DFT results

Calculations on trigonal SiO$_{2}$ (10-10) deposited on HfS$_{3}$ (001) with r2SCAN+rVV10 yield a minimum interfacial distance of 1.67 Å.
With r2SCAN+rVV10, we obtain for ZnSe$_{2}$ (100) deposited on KCl (100) an ideal work of separation (W$_{sep}$) of 0.258 J m⁻², a minimum interfacial distance of 3.30 Å and an interfacial dipole energy of 0.593 eV.
Calculations on IrZr deposited on a-ZrO$_{2}$ with DFT-r2SCAN (remark: a learned potential made the glass; this method failed a lab check: effective work function on HfO₂) yield an effective work function of the metal on the dielectric of 3.86 eV.
Calculations on Bi2TeS2 (R3m) with DFT-HSE06 yield a calculated E$_{g}$ of 1.21 eV.
With r2SCAN+rVV10, we obtain for LuMg (110) deposited on ZrRu (110) an ideal work of separation (W$_{sep}$) of 3.13 J m⁻², a minimum interfacial distance of 2.81 Å and a contact potential V$_{c}$ of -0.433 eV.
With r2SCAN+rVV10 with HSE06 band edges, we obtain for the BaCu$_{4}$S$_{3}$ (011)/AlGaAs$_{2}$ (100) [zincblende (110)] heterointerface a valence band step from the substrate to the film of 0.210 eV and a conduction band step from the substrate to the film of -0.674 eV.
With r2SCAN+rVV10 with HSE06 band edges, we obtain for the ZnGeAs$_{2}$ (100)/BaSnO$_{3}$ (100) heterointerface, lattice match 2 a valence band step from the substrate to the film of 1.69 eV and a conduction band step from the substrate to the film of 0.123 eV.
Calculations on the AlTi$_{4}$N$_{3}$ (0001)/Bi$_{2}$TeO$_{6}$ (110) contact with r2SCAN+rVV10 with HSE06 band edges (remark: this method failed a lab check: a barrier's change between two metals on one substrate) yield an n-SBH of 0.339 eV and a p-SBH of 2.63 eV.
Calculations on Zn(0001) on Ta2O5(110) (B-type pentoxide structure) with r2SCAN+rVV10 yield an interface spacing of 2.30 Å.
With r2SCAN+rVV10, we obtain for Ir$_{4}$Si$_{5}$ (001) deposited on cubic ZnS (110) (remark: this method failed a lab check: work of separation) an ideal work of separation (W$_{sep}$) of 1.30 J m⁻².
With r2SCAN+rVV10, we obtain for I-42d ZnGeP2(100) on P63/mmc Na3Sb(10-11) an ideal work of separation (W$_{sep}$) of 0.826 J m⁻², a minimum interfacial distance of 2.57 Å and an interfacial dipole energy of 2.12 eV.
Calculations on the MgZnO (12.5% Mg)/CdZnO (18.75% Cd) heterojunction, (0001) orientation, at the in-plane lattice constant of ZnO with HSE06 with spin–orbit coupling yield a conduction band step from the first layer to the second layer of -0.627 eV, a calculated bandgap of the first layer of 2.74 eV and a calculated bandgap of the second layer of 1.91 eV.
With r2SCAN+rVV10, we obtain for Sn (110) deposited on δ-NbN (100) an ideal work of separation (W$_{sep}$) of 1.19 J m⁻², a minimum interfacial distance of 2.94 Å and a contact potential V$_{c}$ of 1.44 eV.
With r2SCAN+rVV10, we obtain for Cu (110) deposited on LaLuO$_{3}$ (111) (remark: this method failed a lab check: work of separation) an ideal work of separation (W$_{sep}$) of 1.34 J m⁻².
With r2SCAN+rVV10, we obtain for Na (110) deposited on Pt$_{2}$Si (101), lattice match 3 an ideal work of separation (W$_{sep}$) of 1.69 J m⁻², a minimum interfacial distance of 2.80 Å and a contact potential V$_{c}$ of -2.13 eV.
Calculations on Pnma BiCuS2(001) on P-4m2 AlGaAs2(001) [zincblende (100)] with r2SCAN+rVV10 with HSE06 band edges yield a valence band step from the substrate to the film of -0.971 eV and a conduction band step from the substrate to the film of -1.52 eV.